crystal	space group	case	theory	remark	result
Nb2RuAl3	P63/mmc	-	optB88-vdW	doubtful: it includes the strain energy of another functional's geometry	E_f -0.42 eV per atom
cubic CaRhP	P2_13	(001) face, film thickness 9.2 Å	HSE	-	calculated energy gap 0.00 eV
orthorhombic BaPdSe2	Cmcm	-	optPBE-vdW	-	arithmetic mean of the Voigt and Reuss shear moduli 16.55 GPa; Hill-averaged Young's modulus 43.28 GPa; highest phonon frequency at q = 0 for the cell used in the calculation 243.3 cm⁻¹; Poisson's ratio νH in the Hill approximation 0.307; longitudinal sound velocity vl (polycrystalline) 3.228 km s⁻¹; isotropic aggregate VS 1.702 km s⁻¹
monoclinic CsAuTe2Se	C2/c	-	GGA-PBEsol	-	calculated energy gap 0.36 eV
Ba3Ga4Si2	C2/m	(110) surface, 16.2 Å film	GGA-PBEsol	-	E_surf 0.88 J/m^2
orthorhombic RbH2OF	Pnma	(010) face, film thickness 8.3 Å	GGA-PBEsol	-	CBM depth below vacuum 1.20 eV
rhombohedral SrHfO3	R-3c	neutral point defect Hf_Sr, 40-atom supercell, referenced to the pure elements	LDA	doubtful: it includes the strain energy of another functional's geometry	E_f 4.81 eV
orthorhombic Hf5C4N	Immm	(010) face, film thickness 9.2 Å	HSE	doubtful: it includes the strain energy of another functional's geometry	E_surf 1.82 J/m^2
WV2IrO8	Imm2	-	vdW-DF-C09	-	density of states within about 0.4 eV of the Fermi energy 0.354 states/eV per atom; spin polarisation near the Fermi level 55.31 %; maximum site-projected spin moment 1.104 μ_B
Ag2GeS2Se	Cmc21	(100) surface, 17.7 Å film	HSE12s	-	IP 6.19 eV
rhombohedral LaPd2Ga	R-3m	-	r²SCAN+SOC	-	density of states within about 0.4 eV of the Fermi energy 0.531 states/eV per atom
tetragonal Fe6Co	I4/mmm	(001) face, film thickness 9.8 Å	GGA-PBEsol	-	E_vac − EF 4.00 eV
tetragonal Nb5Ge2Sb	I4/mcm	-	GGA-PBEsol	doubtful: it relaxed to a cell whose proportions differ from the given one's by over 8%	density of states within about 0.4 eV of the Fermi energy 0.572 states/eV per atom
rhombohedral Pu2ZnGa3	R-3m	-	HSE	doubtful: it includes the strain energy of another functional's geometry	ΔE_mix vs. Fd-3m PuZn2 and Fd-3m PuGa2 -64.02 meV per atom
trigonal CaAu2AgZn2	P-3m1	(10-10) face, film thickness 7.7 Å	LDA	doubtful	density of states within about 0.2 eV of the Fermi energy 0.311 states/eV per atom
NbPt12Al3	P4/mmm	Cd substituting for Al (site 2 of 2), 1 in 6	HSE	-	substitutional energy 2.12 eV